Ba2NiCoN2 (Pmmm)
functional: DFT (r2SCAN)
Ni–N nearest-neighbor distance: 1.80 Å
Co–N nearest-neighbor distance: 1.82 Å
Ba–N nearest-neighbor distance: 2.80 Å

orthorhombic TiV$_{2}$Mo$_{3}$B$_{4}$ (Amm2)
functional: DFT (r2SCAN)
distance between nearest boron atoms: 1.83 Å
Mo–B nearest-neighbor distance: 2.34 Å
Ti–B nearest-neighbor distance: 2.34 Å
V–B nearest-neighbor distance: 2.36 Å

triclinic FrAg$_{3}$F$_{6}$ (P1)
functional: DFT (r2SCAN)
Ag–F nearest-neighbor distance: 2.08 Å
Fr–F nearest-neighbor distance: 2.96 Å

SrLuCuSe2S (Cmcm)
functional: DFT (r2SCAN)
Cu–S nearest-neighbor distance: 2.37 Å
Cu–Se nearest-neighbor distance: 2.44 Å
Lu–S nearest-neighbor distance: 2.70 Å
Sr–S nearest-neighbor distance: 3.02 Å

orthorhombic PuZr$_{2}$F$_{11}$ (Ibam)
functional: DFT (r2SCAN)
Zr–F nearest-neighbor distance: 2.04 Å
Pu–F nearest-neighbor distance: 2.38 Å

C18H30O24Zn3 (C2)
functional: r2SCAN+rVV10
H–O nearest-neighbor distance: 0.97 Å
H–C nearest-neighbor distance: 1.08 Å
C–O nearest-neighbor distance: 1.26 Å
distance between nearest carbon atoms: 1.39 Å
Zn–O nearest-neighbor distance: 2.02 Å

tetragonal BaLaMg$_{2}$Rh (P4/mmm)
functional: DFT (r2SCAN)
La–Rh nearest-neighbor distance: 2.63 Å
Mg–Rh nearest-neighbor distance: 2.69 Å
Ba–Mg nearest-neighbor distance: 3.76 Å

monoclinic C$_{5}$H$_{11}$NO$_{2}$ (P2$_{1}$/c)
functional: r2SCAN+rVV10
H–N nearest-neighbor distance: 1.01 Å
C–H nearest-neighbor distance: 1.09 Å
C–O nearest-neighbor distance: 1.23 Å

Y5Ru2In2 (Cmce)
functional: DFT (r2SCAN)
distance between nearest ruthenium atoms: 2.46 Å
Y–Ru nearest-neighbor distance: 2.90 Å
Y–In nearest-neighbor distance: 3.20 Å

tetragonal Sr$_{4}$CaFe$_{2}$O$_{6}$S$_{2}$ (P$\bar{4}$m2)
functional: DFT (r2SCAN)
Fe–O nearest-neighbor distance: 1.90 Å
Sr–O nearest-neighbor distance: 2.46 Å
Ca–S nearest-neighbor distance: 2.71 Å

tetragonal Ti$_{5}$Nb$_{2}$Pd (I4/mmm)
functional: DFT (r2SCAN)
Ti–Nb nearest-neighbor distance: 2.79 Å
Ti–Pd nearest-neighbor distance: 2.79 Å
distance between nearest titanium atoms: 2.79 Å

monoclinic NaAg$_{5}$F$_{6}$ (C2/m)
functional: DFT (r2SCAN)
Na–F nearest-neighbor distance: 2.25 Å
Ag–F nearest-neighbor distance: 2.41 Å

tetragonal Sc$_{2}$Fe (I4/mmm)
functional: DFT (r2SCAN)
Sc–Fe nearest-neighbor distance: 2.66 Å

monoclinic InAl$_{2}$Sb$_{3}$ (Cc)
functional: r2SCAN+rVV10
Al–Sb nearest-neighbor distance: 2.66 Å
In–Sb nearest-neighbor distance: 2.80 Å

rhombohedral Tl$_{4}$Dy$_{3}$ErS$_{8}$ (R$\bar{3}$m)
functional: r2SCAN+rVV10
Er–S nearest-neighbor distance: 2.72 Å
Dy–S nearest-neighbor distance: 2.74 Å
Tl–S nearest-neighbor distance: 3.20 Å

orthorhombic Cr$_{6}$Rh$_{5}$Ir (Immm)
functional: DFT (r2SCAN)
Cr–Ir nearest-neighbor distance: 2.66 Å
Cr–Rh nearest-neighbor distance: 2.66 Å

trigonal FrP$_{3}$O$_{8}$ (P$\bar{3}$)
functional: DFT (r2SCAN)
P–O nearest-neighbor distance: 1.48 Å
Fr–O nearest-neighbor distance: 3.14 Å

Mg8NiAg2 (C2/m)
functional: DFT (r2SCAN)
Mg–Ni nearest-neighbor distance: 2.58 Å
Mg–Ag nearest-neighbor distance: 2.81 Å

tetragonal Ti$_{2}$MoB$_{2}$ (P4/mbm)
functional: DFT (r2SCAN)
distance between nearest boron atoms: 1.79 Å
Ti–B nearest-neighbor distance: 2.39 Å
Mo–B nearest-neighbor distance: 2.46 Å

Ca2MgAg3Ga4 (P-4m2)
functional: DFT (r2SCAN)
Ag–Ga nearest-neighbor distance: 2.54 Å
Mg–Ga nearest-neighbor distance: 2.73 Å
Ca–Ag nearest-neighbor distance: 3.22 Å

orthorhombic LaAl$_{5}$ (Cmmm)
functional: DFT (r2SCAN)
distance between nearest aluminum atoms: 2.71 Å
La–Al nearest-neighbor distance: 3.11 Å

monoclinic TlBSe$_{2}$S (Cc)
functional: r2SCAN+rVV10
B–S nearest-neighbor distance: 1.89 Å
B–Se nearest-neighbor distance: 2.08 Å
Tl–S nearest-neighbor distance: 3.22 Å

rhombohedral LaMg$_{2}$Al$_{9}$ (R$\bar{3}$m)
functional: DFT (r2SCAN)
distance between nearest aluminum atoms: 2.68 Å
Mg–Al nearest-neighbor distance: 3.14 Å
La–Al nearest-neighbor distance: 3.19 Å

tetragonal Ca$_{2}$Sb (P4/nmm)
functional: r2SCAN+rVV10
Ca–Sb nearest-neighbor distance: 3.18 Å

tetragonal MgCr$_{3}$Pd$_{12}$ (P4/mmm)
functional: DFT (r2SCAN)
Cr–Pd nearest-neighbor distance: 2.74 Å
distance between nearest palladium atoms: 2.75 Å
Mg–Pd nearest-neighbor distance: 2.76 Å

trigonal Li$_{2}$Sr$_{3}$Mg$_{2}$Bi$_{4}$ (P$\bar{3}$m1)
functional: r2SCAN+rVV10
Li–Bi nearest-neighbor distance: 2.79 Å
Mg–Bi nearest-neighbor distance: 2.95 Å
Sr–Bi nearest-neighbor distance: 3.42 Å
Li–Sr nearest-neighbor distance: 3.51 Å

hexagonal Sc$_{3}$RuAl$_{3}$Sn$_{2}$ (P$\bar{6}$2m)
functional: DFT (r2SCAN)
Ru–Al nearest-neighbor distance: 2.61 Å
Sc–Ru nearest-neighbor distance: 2.75 Å
Al–Sn nearest-neighbor distance: 2.79 Å

trigonal Ba$_{3}$Tm$_{2}$OsO$_{9}$ (P$\bar{3}$m1)
functional: DFT (r2SCAN)
Os–O nearest-neighbor distance: 1.93 Å
Tm–O nearest-neighbor distance: 2.12 Å
Ba–O nearest-neighbor distance: 2.88 Å

rhombohedral LaCuGaAl (R3m)
functional: DFT (r2SCAN)
Cu–Al nearest-neighbor distance: 2.49 Å
Cu–Ga nearest-neighbor distance: 2.51 Å
La–Ga nearest-neighbor distance: 3.19 Å

orthorhombic NiRh$_{2}$Pt$_{5}$ (Fmmm)
functional: DFT (r2SCAN)
Ni–Pt nearest-neighbor distance: 2.73 Å
distance between nearest platinum atoms: 2.73 Å
distance between nearest rhodium atoms: 2.73 Å

tetragonal RbMg$_{2}$Cd$_{2}$Sb$_{3}$ (P$\bar{4}$m2)
functional: r2SCAN+rVV10
Cd–Sb nearest-neighbor distance: 2.84 Å
Mg–Sb nearest-neighbor distance: 2.84 Å
Rb–Sb nearest-neighbor distance: 3.94 Å

tetragonal Mg$_{14}$NiAlO$_{16}$ (P4/mmm)
functional: r2SCAN+U
Al–O nearest-neighbor distance: 1.93 Å
Mg–O nearest-neighbor distance: 1.95 Å
Ni–O nearest-neighbor distance: 2.08 Å